First-principles data

At the RPBE level, a vacancy of Ge next to interstitial H in diamond-cubic Ge (Fd-3m) (at the measured lattice, charge -3, C3v symmetry) (remark: the cell may be too small) shows a bond length H-Ge (at the defect, 64-site cell, one k-point) of 1.562 Å.

At the HSE06 at r²SCAN's lattice level, Ge on Ga's site next to interstitial H in beta-Ga2O3 (C2/m) (charge 0, at a 4-fold site of Ga, C1 symmetry) shows a bond length H-Ge (at the defect) of 1.572 Å.

At the RPBE at r²SCAN's lattice level, a vacancy of Si next to interstitial H in zinc-blende SiGe (F-43m) (an ordered alloy, charge 0, Cs symmetry) shows a bond length H-Ge (at the defect, 64-site cell, one k-point) of 1.555 Å.